DFT results

According to r2SCAN+rVV10, intermetallic KPd2Bi2 (C2/m) has a mean atoms-in-molecules (AIM) charge on K of 0.77 e, a mean atoms-in-molecules (AIM) charge on Pd of -0.50 e and a mean atoms-in-molecules (AIM) charge on Bi of 0.12 e.